Computed values

Within rVV10, a freestanding sheet of TeSe₂ (C2/m) (1-layer) is found to have an electron band mass of 0.31 mₑ.
Ti₂WNb₂C₅ (R3m) was studied in r2SCAN+SOC, where its electronic DOS in a window of about ±0.4 eV centered on the Fermi energy equals 0.311 states/eV per atom.
Within HSE12, Re substituting for Mo in Mo2Ga2C (P63/mmc) (1 in 16) is found to have an electronic DOS in a window of about ±0.4 eV centered on the Fermi energy of 0.249 states/eV per atom.
Si_Ga (6-fold site) in Ca₃Cu₂Ga₉ (Immm) (Si doping level: 2.78%) was studied in DFT (r2SCAN), where its electronic DOS in a window of about ±0.4 eV centered on the Fermi energy equals 0.264 states/eV per atom.